Computed values

hydroxylated monoclinic HfO2(-111), with 2.3 terminal OH and 2.3 bridging OH per nm², reaction O-H* + W(NtBu)2(NMe2)2 → O-W(NtBu)2(NMe2)* + HNMe2 (first ligand exchange), 1.31 nm² cell / transition-state theory on ωB97M-V//r2SCAN+rVV10 (remark: r2SCAN+rVV10 missed its lab check on barriers; a lower path may exist; the products lie above the transition state) / log10 of the rate coefficient in s⁻¹ for crossing the barrier out of the adsorbed state at 100 °C 10.1 / log10 of the rate coefficient in s⁻¹ for crossing the barrier out of the adsorbed state at 200 °C 10.6 / log10 of the rate coefficient in s⁻¹ for crossing the barrier out of the adsorbed state at 300 °C 11.0 / log10 of the rate coefficient in s⁻¹ for crossing the barrier out of the adsorbed state at 400 °C 11.2
amorphous multicomponent oxide with In, Ga and Zn cations in a mole ratio of 10:1:1, O atom (bonded to 2 In and 1 Zn; 3.41 Å from the defect) at interstitial H (charge -1; as H on metal; nearest metals In at 1.8 Å, In at 2.6 Å, In at 2.9 Å, In at 3.0 Å and In at 3.1 Å) / DFT-r2SCAN (remark: not checked against measurements; a learned potential made the glass; the structure isn't a minimum in HSE06; usually not the lowest form at this charge; without the cell's charged background, about 0.2 eV higher per unit of positive charge; with the core hole its sign may differ) / ΔE$_B$(O 1s, initial state) with respect to the pristine-film O average -0.87 eV / ΔE$_B$(O 1s, initial state) with respect to the same site in the defect-free cell -0.10 eV
gas-phase reaction HfI4 + SiCl(OSiH3)3 → HfClI3 + SiI(OSiH3)3, second reactant: a molecular model of a chloride; surface modeled: silica / transition-state theory with Eckart tunneling on ωB97M-V//ωB97X-D3(BJ) (remark: not checked against measurements; another of the model's groups binds in the highest saddle, which may lie too low) / high-pressure-limit log₁₀(reaction efficiency per collision) at 100 °C -15.8 / high-pressure-limit log₁₀(reaction efficiency per collision) at 200 °C -14.0 / high-pressure-limit log₁₀(reaction efficiency per collision) at 300 °C -12.8 / high-pressure-limit log₁₀(reaction efficiency per collision) at 400 °C -11.9
a-Al$_2$O$_3$/($\bar{2}$01) β-Ga$_2$O$_3$ heterostructure, O atom (bonded to 2 Al at 1.76 to 1.78 Å and 1 Ga at 2.22 Å; 4.6 Å from the defect's centre; 1.0 Å into the amorphous Al2O3 from the interface) at an O vacancy (charge 0; 0.8 Å into the β-Ga2O3 from the interface) in a stack / r2SCAN ΔSCF on HSE06 geometries (remark: atoms' shifts narrowly missed their lab check; one small model of the interface; the glass has partly ordered) / change in the same atom's O 1s binding energy on introducing the defect 0.01 eV